First-principles data

Ag$_{2}$NpI$_{6}$ (silver neptunium iodide) (R3, No. 146) by r2SCAN+rVV10 -> closest Np–I contact distance 3.00 Å, closest Ag–I contact distance 3.02 Å
LaSbS2Br2 (P21/c), Mg on La's site, site 4e at 0.38 0.62 0.26 by DFT-HSE06 -> (1−/1+) thermodynamic transition level above the valence band edge 0.64 eV, (1−/1+) thermodynamic transition level below the conduction band edge 2.35 eV
Nd$_{2}$CdGe$_{2}$ (neodymium cadmium germanide) (P4/mbm, No. 127), (110) slab, a half layer of Cd termination above Nd by DFT-r2SCAN -> work function 3.54 eV
TmRhGe (thulium rhodium germanide) (Pnma, No. 62), (001) slab, Tm termination above Ge by DFT-r2SCAN -> tensile surface stress τ averaged over in-plane directions 1.4 N/m
Th(HPO$_{3}$)$_{2}$ (P$\bar{3}$m1, No. 164) by r2SCAN+rVV10 -> closest H–P contact distance 1.40 Å, closest P–O contact distance 1.53 Å, closest Th–O contact distance 2.30 Å
aluminum arsenide (AlAs), O$_{As}$–Va$_{As}$ complex by DFT-HSE06 (remark: the host may rearrange around O_As–v_As(+2); O_As–v_As can rearrange into a lower defect; shallow levels aren't counted) -> highest stable charge state 2 e
intermetallic BaPd$_{5}$ (P6/mmm, No. 191), neutral Va$_{Pd}$ center, 2c site (1/3, 2/3, 0), Pd-rich conditions by DFT-r2SCAN -> E$_{form}$ 0.74 eV
NdNiAl4 (Cmcm), neutral Nd vacancy, Nd-rich by DFT-r2SCAN -> E$_{form}$ 3.55 eV
ordered Ga$_{0.5}$Al$_{0.5}$P (P$\bar{4}$m2, No. 115), neutral Va$_{Al}$ center, Al-rich conditions by DFT-r2SCAN -> ΔE$_{f}$ without atomic relaxation 5.37 eV, change in total magnetic moment 3 Bohr magnetons
C$_{6}$H$_{6}$O$_{4}$ (P2$_{1}$/m, No. 11), (001) slab, H termination above H, C and 2 H by r2SCAN+rVV10 -> tensile surface stress τ averaged over in-plane directions 0.0 N/m
Li$_{3}$RhH$_{6}$ (lithium rhodium hydride) (Pnma, No. 62), (001) slab, H termination above Li, 2 H and Rh by DFT-r2SCAN -> position of filled surface states above the valence band edge 0.14 eV, tensile surface stress τ averaged over in-plane directions 0.4 N/m
CoRhAs (cobalt rhodium arsenide) (Pnma, No. 62) by DFT-r2SCAN -> net spin moment 0.28 μB/atom
cubic Y2O3 (Ia-3), F on O's site next to Hf on Y's site by DFT-r2SCAN -> minimum energy found with respect to the nearest pair for charge +2 and defect–defect distance 4.0 Å -0.15 eV, minimum energy found with respect to the nearest pair for charge +2 and defect–defect distance 4.22 Å -0.16 eV, minimum energy found with respect to the nearest pair for charge +2 and defect–defect distance 4.47 Å -0.19 eV, minimum energy found with respect to the nearest pair for charge +2 and defect–defect distance 4.49 Å -0.18 eV, minimum energy found with respect to the nearest pair for charge +2 and defect–defect distance 4.5 Å -0.16 eV, minimum energy found with respect to the nearest pair for charge +2 and defect–defect distance 4.51 Å -0.16 eV
Zn$_{3}$Sb$_{4}$O$_{6}$F$_{6}$ (I$\bar{4}$3m, No. 217), (310) slab, O (out of O$_{2}$F$_{2}$) termination above Sb, Sb, OF$_{2}$ (out of O$_{2}$F$_{2}$), ZnO$_{2}$, O$_{2}$F (out of O$_{2}$F$_{2}$) and Sb, from the bulk band edges by DFT-HSE06 -> electron affinity (EA) 3.20 eV
BaDy2PdO5 (P4/mbm), (001) surface, ending in half a plane of O over BaPd, from the bulk band edges by DFT-r2SCAN (remark: 4f levels left out) -> valence band maximum below the vacuum level 5.66 eV
monoclinic hafnia, Ti$_{Hf}$ center by DFT-HSE06 (remark: shallow levels aren't counted) -> highest stable charge state 1 e, lowest stable q -2 e